Computed values

Crystal & Space group & Case & Functional & Remark & Result \\
\hline
tetragonal HfSiO₄ (hafnium(IV) silicate) & I4₁/amd & P atom occupying a Si lattice site complexed with a missing Hf atom, charge -3, atom: P with 4 O at 1.50 to 1.58 Å, part of the defect & HSE06 ΔSCF on r²SCAN geometries & such values missed their lab check, which had only other elements & P 2p BE shift referenced to the phosphorus-on-silicon defect with charge +1 -1.74 eV \\
cubic CdS (cadmium monosulfide) & F4̄3m & under [111] uniaxial tensile stress & r²SCAN & - & length of the most stretched Cd–S bond at 0% tensile strain 2.544 angstrom; length of the most stretched Cd–S bond at 1% tensile strain 2.550 angstrom; length of the most stretched Cd–S bond at 2.5% tensile strain 2.560 angstrom; length of the most stretched Cd–S bond at 5% tensile strain 2.582 angstrom; length of the most stretched Cd–S bond at 7.5% tensile strain 2.611 angstrom; length of the most stretched Cd–S bond at 10% tensile strain 2.648 angstrom \\
C & Fd-3m & O on C's site next to a vacancy of C, charge +1, spin 1/2, about Cs symmetry & PBEsol on HSE06 geometries & may be spin-contaminated & total spin-up minus spin-down population of the C atoms 0.99 electrons; total spin-up minus spin-down population of the O atoms 0.01 electrons \\
a free-standing (111) film of 6 cation layers cut from polar orthorhombic (Pca21) ZrO2 & - & polar axis c, with 1 × (OH⁻ added on the positive face and H⁺ added on the negative face), doped with 1 Al for Zr and 1 interstitial H per 46 Å² cell, dopants in the outermost cation layer at the polarization's negative face & LDA on r²SCAN+rVV10 geometries & the same calculation in r2SCAN+rVV10 missed its lab check; includes a lasting rearrangement of the host & segregation energy relative to the film center (negative = favorable) -1.360 eV per Al \\
hydroxylated (001)-oriented monoclinic ZrO₂ surface with 7.5 × 10¹⁴ bridging OH/cm² & - & band of the Si-O stretch of O bonded to Si and two Zr (mixed with the skeletal bend at Si bonded to three C and O; one mode per cell) at the reacting site after the step O-H* + SiMe3(NMe2) → O-SiMe3* + HNMe2, 1.1 nm² surface cell & rev-vdW-DF2 & the product may have lower forms & mean length of the bonds involved in the stretch 1.681 angstrom \\
amorphous In-Ga-Zn oxide (In:Ga:Zn = 5:1:3) & - & In atom (bonded to 5 O and 1 H; to 6 O without the defect; 1.84 Å from the defect) at an O vacancy holding one H (charge -1; as H on metal; the missing O was bonded to 4 In; nearest metals In at 1.7 Å, In at 1.8 Å, In at 2.2 Å, In at 2.4 Å and Zn at 3.2 Å) & LAK on r²SCAN geometries & such values missed their lab check, which had only other elements; a learned potential made the glass; it may ionize in a larger cell; metals trap two of the electrons, and in HSE06 such forms are almost never as stable as charge +1 & ¹¹⁵In quadrupolar coupling constant C_Q 225 MHz \\
zircon-type ZrSiO₄ & - & Ti interstitial defect & DD-RSH-CAM & a lower state may be missing; the carriers may be the host's own; a charge may not be stable; a further charge may be stable; this method missed its lab check & lowest value of q among the stable charge states -2 e \\
bare InP(110) & - & band of the symmetric Hf-Cl stretch of Cl bonded to Hf and In (mixed with the Hf-P stretch of P bonded to Hf and three In; one mode per cell) at the reacting site after the step HfCl4 → HfCl3* + Cl*, 1.5 nm² cell & rev-vdW-DF2 & the product may have lower forms & mean length of the bonds involved in the stretch 2.343 angstrom \\
aqueous [Ru(NH₃)₃(H₂O)₄]4+ complex & - & capped-trigonal-prismatic geometry, singlet state & ωB97M-V/SMD//B3LYP-D4 with no outer waters & - & HOMO eigenvalue -12.043 eV; LUMO level (possibly a diffuse orbital) -1.982 eV; Gibbs energy of solvation in a continuum solvent -3305.2 kJ/mol; electric dipole moment with respect to the center of mass 1.14 D \\
substitutional Rh at a top-layer Ni site of the Ni-terminated δ-Ni₂Si(100) surface & - & crystal axes b, a, c in order of increasing length & r²SCAN+rVV10 on rescaled rev-vdW-DF2 geometries & the same calculation in rev-vdW-DF2 missed its lab check on pure metals; run without spin, though it may be magnetic & seg. energy (ref. like site at depth 4.4 Å, negative favors this site) 0.08 eV \\
an In vacancy near the interface of Al2O3 on In0.5Ga0.5As(110) & - & 2.6 Å into the In0.5Ga0.5As from interface 2, the lower (110) face of In0.5Ga0.5As against Al2O3, at a site bonded to 4 As, Fermi level at the VBM of In0.5Ga0.5As, against tetragonal In & HISS & one site in one model; the defect moves or rebonds away from this site; a hybrid's energy for a metal is a doubtful reference; not checked against measurements & defect formation energy E_f for q = +2 2.03 eV; defect formation energy E_f for q = +1 1.75 eV \\
relaxed-Si₀.₂₅Ge₀.₇₅(001)/SiO₂ heterostructure & - & O atom (bonded to 2 Si at 1.62 Å with an angle of 124°; 3.3 Å from the defect's centre; 2.2 Å into the amorphous SiO2 from the interface) at a Ge dangling bond (backed by two Si and one Ge) with added F (charge 0; 0.6 Å into the Si0.25Ge0.75 from the interface) in a stack & r²SCAN ΔSCF on HSE06 geometries & atoms' shifts narrowly missed their lab check; one small model of the interface; the alloy is an ordered stand-in & ΔE_B(O 1s) referenced to the average line position inside the a-SiO₂ layer without the defect -0.57 eV \\
(111)-oriented polar orthorhombic Hf₀.₅Zr₀.₅O₂ (space group Pca2_1) between short-circuited (0001)-oriented ruthenium electrodes & - & N = 6 cation planes, ordered solid solution, hcp Ru coherently strained to the film, abrupt single-domain slab, P measured from cubic Fm-3m fluorite, one monolayer of Mo in place of the top electrode's first plane, polarized away from the top interface & PBEsol with a finer k-mesh on r²SCAN+rVV10 geometries & the same calculation in HSE06 missed its lab check & conduction-band offset from the electrode Fermi level (P away from the interface) 0.98 eV; electron Schottky barrier height with polarization pointing toward the interface 1.76 eV; hole Schottky barrier height with polarization pointing away from the interface 3.05 eV; Schottky barrier for holes Φ_Bp (P toward the contact) 2.27 eV \\
amorphous InGaZnO_x (In/Ga/Zn molar ratio 1/2/1) & - & In atom (bonded to 5 O; 3.03 Å from the defect) at an O vacancy holding two H (charge +2; as one H on metal and a hydroxyl; the missing O was bonded to 2 In, 1 Ga and 1 Zn; nearest metals Zn at 2.0 Å, In at 2.2 Å, In at 2.3 Å, Ga at 2.5 Å and In at 3.4 Å) & HSE06 on r²SCAN geometries & such values missed their lab check, which had only other elements; a learned potential made the glass & ¹¹⁵In quadrupolar coupling constant C_Q -251 MHz \\
bare rutile SnO2(110) & - & ligand transfer O* + COCl2 → O-COCl* + Cl*, which hands Cl to a top Sn atom (originally bonded to 5 O), 1.29 nm² cell & transition-state theory on HSE06-D3(BJ)//r²SCAN+rVV10 & not checked against measurements; sensitive to the slab's thickness & log10(k [s⁻¹]) from the initial minimum at 150 °C 9.6; log10(k [s⁻¹]) from the initial minimum at 250 °C 10.0; log10(k [s⁻¹]) from the initial minimum at 350 °C 10.3 \\
monoclinic HfO2 & P21/c & Sn on Hf's site next to interstitial Li, charge 0, spin 1/2, about C1 symmetry, nucleus: O with 3 Hf at 2.15 to 2.23 Å and 1 Sn at 2.17 Å, 2.17 Å from the atom with the most spin & HSE06 & this charge is never the stable one & ¹⁷O A-tensor eigenvalue of smallest magnitude -48.2 MHz; ¹⁷O A-tensor eigenvalue of intermediate magnitude -48.5 MHz; ¹⁷O HFC principal value A_ii (greatest in magnitude) -79.9 MHz; core correction A_1c to the ¹⁷O Fermi-contact hyperfine coupling 7.85 MHz \\
cleavage of the Si–Si bond in the Si cluster model Si(OH)₃-SiH₂SiH₃ by aqueous OH⁻ & - & explicit solvation by 3 further H2O, 1 mol dm⁻³ etchant, by an associative mechanism & DLPNO-CCSD(T)/CBS//B3LYP-D4 plus ωB97M-V/SMD solvation & this method missed its lab check & reactant-complex free energy at 25 °C, referenced to the free reactants -16.9 kJ/mol; activation free energy from the separated reactants to the first transition state (Si–O bond formation) at 25 °C 36.5 kJ/mol; relative Gibbs energy of intermediate 1 (adduct, 25 °C, separated reactants = 0) 5.6 kJ/mol; free energy of the Si–Si cleavage transition state TS2 at 25 °C relative to the reactants at infinite separation 16.1 kJ/mol; ΔG(IM2) relative to isolated reactants (bond cleaved, new group on central atom, T = 25 °C) -28.9 kJ/mol; Gibbs energy ΔG of transition state 3 (hydrogen transfer step) with respect to infinitely separated reactants at 25 °C -16.1 kJ/mol \\
cubic SrTiO3 (Pm-3m) with Cl on 1.23% of the O sites (6.2×10²⁰ cm⁻³) & - & periodic array of neutral dopants, at the undoped r2SCAN lattice & r²SCAN & the same calculation in HSE06 missed its lab check; forms that distort the whole host were lower & relative SOC correction to m_opt for the undoped host with rigid bands at the same electron concentration n 2 % \\
amorphous GeS2 & - & reaction S-S + HCl → S-Cl + H-S of one molecule with one S-S bond, at one 2.06 Å bond picked as typical, with the attacked S bonded to 1 S and 1 Ge, and the leaving S to 1 S and 1 Ge at an angle of 100° to the bond & r²SCAN+rVV10 & this method missed its lab check on reaction energies; a learned potential made the glass; the molecule splits at another bond first & E(product) − E(empty glass) − E(free molecule) 0.77 eV \\
the aqueous oxidation of the Si-H bond of Si(OSiH3)3-H (a cluster model of silicon's native oxide) by H2SO5 & - & 3 further explicit waters, etchant at 1 mol/L, its parts already together, multistep oxidation & PBE0-D3(BJ)/SMD//B3LYP-D4 & this method missed its lab check & ΔG‡ at 25 °C (maximum rise in G from the reactants or any prior minimum) 108.2 kJ/mol; decadic logarithm of the Eyring–Polanyi rate per bond in s⁻¹ at 25 °C with the pre-formed etchant complex at 1 mol dm⁻³ -6.2 \\
β-ZrF₄(100) slab & - & reaction Zr(OH)3* + F* + H2O(g) → Zr(OH)4* + HF(g) at a top Zr atom (originally bonded to 6 F), 1.54 nm² supercell & rev-vdW-DF2//r²SCAN+rVV10 & not checked against measurements & energy of reaction for ligand uptake 0.45 eV \\
the aqueous cleavage of the W-O bond of WO2(OH)-OWO2OH (a cluster model of WO3) by two HF & - & 3 further explicit waters, etchant at 1 mol/L, its parts already together, a path on which the metal first binds the new group & PBE0-D3(BJ)/SMD//B3LYP-D4 & this method missed its lab check; includes the metal's uptake of water; the metal may hold too few waters; forms with a further bridge, which can be much lower, were left out & reactant-complex free energy at 25 °C, referenced to the free reactants 2.0 kJ/mol; relative Gibbs energy of TS1 (W-F bond forming and H transfer, 25 °C, separated reactants taken as zero) 12.9 kJ/mol; free energy of intermediate 1 (bond not yet cleaved, new ligand other than water bound to the metal) at 25 °C with respect to the separated reactants -39.2 kJ/mol; TS2 free energy referenced to the free reactants (H-transfer step, T = 25 °C) 5.0 kJ/mol; ΔG of the second intermediate vs. separated reactants (bond intact, new ligand other than H2O on the metal, 25 °C) -6.9 kJ/mol; free energy of the third transition state (W-O bond breaking) with respect to the isolated reactants at 25 °C 10.2 kJ/mol \\
clean β-Mo₂N (001) surface & - & ordered monolayer of the amine C8H19N (R-NH2 → RNH2*, R = octyl) & r²SCAN+rVV10 on rev-vdW-DF2 geometries & this kind of calculation missed its lab check; r2SCAN+rVV10's magnetism here may be an artefact & surface density that minimises the energy per molecule, of the two values 3.69 and 5.54 3.69 molecules/nm² \\
5-layer stack of H-MoTe2 in AbA BcB AbA BcB CaC stacking & - & site order: bottom to top, uppercase = anion & LDA & not checked against measurements & van der Waals gap between the facing atomic planes of layers 1 and 2 from the bottom 3.330 angstrom; van der Waals gap between the facing atomic planes of layers 2 and 3 from the bottom 3.342 angstrom; van der Waals gap between the facing atomic planes of layers 3 and 4 from the bottom 3.343 angstrom; van der Waals gap between the facing atomic planes of layers 4 and 5 from the bottom 3.331 angstrom \\
a-InZnO (In:Zn = 2:1) & - & metal atom (of those within 4 Å) whose 1s level changes most at an O vacancy (charge +2) & LAK ΔSCF on r²SCAN geometries & not checked against measurements; a learned potential made the glass; some sites aren't minima in HSE06; some sites include a lasting rearrangement of the glass & 1σ spread of the In 3d core-level binding-energy shift over 24 sites where that atom is In 0.23 eV \\
CH2N adsorbed on Si/Ti-terminated Ti5Si3(0001) & - & - & RPBE//rev-vdW-DF2 & the same calculation in rev-vdW-DF2 missed its lab check; the program warned about an electronic state & reaction energy to form it from the gases CH₄, NH₃ and H₂ 0.25 eV \\
amorphous In-Ga-Zn oxide (In:Ga:Zn = 10:1:1) & - & O atom (neighbours In at 2.01 Å (which has 5 O), In at 2.08 Å (6 O); 3.85 Å from the defect) at an O vacancy (charge +2; the missing O was bonded to 2 In and 1 Ga; nearest metals Ga at 1.3 Å, In at 2.4 Å, In at 2.5 Å, Zn at 2.9 Å and In at 3.3 Å), 1 eV broadening, energy scale calibrated to ZnO's measured peak & LAK with a full core hole on r²SCAN geometries & not checked against measurements; a learned potential made the glass; includes a lasting rearrangement of the glass & oxygen K-edge photoabsorption cross section at peak 1 of 5 1.01 Mb; σ_peak (O K-edge, 2nd of 5 peaks) 0.67 Mb; oxygen K-edge X-ray absorption cross section at peak 3 of 5 0.46 Mb; oxygen K-edge X-ray absorption cross section at peak 4 of 5 0.40 Mb; oxygen K-edge X-ray absorption cross section at peak 5 of 5 0.55 Mb \\
GaAs(110) fully covered with Ga-OH and As-H groups (one OH per top Ga, one H per top As) & - & C atom (in C2H5Zn; bonded to 3 H and C) of the adsorbed product of the step O-H* + ZnEt2 → O-ZnEt* + C2H6, adsorbate coverage of 0.74 per nm² & r²SCAN ΔSCF on r²SCAN+rVV10 geometries & its lab check passed, but had no case like this; the surface is metastable, as it has a lower form; the product may have lower forms & C 1s binding energy (referenced to the vacuum level of the adsorbate-free surface, calibrated to one measured line) 289.24 eV \\
zinc-blende ZnSe & - & zinc divacancy, in the q = -2 charge state & r²SCAN & such values missed their lab check, which had only other elements & initial-state Zn 2p core-level binding energy shift relative to the pristine crystal for an atom 6.3 Å from the defect center 0.14 eV \\
H abstraction from HCOOH* forming HCOO* and H* on Ir(111) functionalized with 1.9 acac per nm² & - & 1.61 nm² cell, acac: acetylacetonate & harmonic transition-state theory on rev-vdW-DF2 & this method missed its lab check on clean surfaces' barriers & log10 k_fwd (s⁻¹) at 200 °C 10.5; log10 k_fwd (s⁻¹) at 300 °C 10.9; log10 k_fwd (s⁻¹) at 400 °C 11.2; common logarithm of the rate constant of the back reaction in s⁻¹ per site, at 300 °C and unit coverages 5.3 \\
α-quartz SiO2 & P3221 & S on O's site next to interstitial O, in its lowest form at each charge & HSE06 & not checked against measurements & formation energy change ΔE_form at the VBM for defect charge -2 and a -1.5% hydrostatic change in cell volume 187 meV; formation energy change ΔE_form at the VBM for defect charge -2 and a +1.5% hydrostatic change in cell volume -185 meV; formation enthalpy change of the defect in charge state -2 with +2% equibiaxial strain in the (001) plane, Fermi energy at the valence-band edge -484 meV; formation energy at -1% strain under [100] uniaxial stress relative to the unstrained crystal, charge state -2, energetically most favourable orientation, Fermi level at the valence band maximum 66 meV; formation energy at +1% strain under [100] uniaxial stress relative to the unstrained crystal, charge state -2, energetically most favourable orientation, Fermi level at the valence band maximum -174 meV \\
pseudomorphic Al₀.₂₅Ga₀.₇₅As/GaAs(001) & - & Al atom (bonded to 4 As at 2.44 to 2.47 Å; 3.2 Å from the defect's centre; 3.5 Å into the Al0.25Ga0.75As from the interface) at interstitial H (charge +1; 5.6 Å into the Al0.25Ga0.75As from the interface) in a stack & HSE06 ΔSCF & atoms' shifts narrowly missed their lab check; one small model of the interface; the alloy is an ordered stand-in; the frozen core made Al's shifts 12% off in test molecules & XPS binding-energy shift of Al 2p from the same atom's defect-free value 0.32 eV \\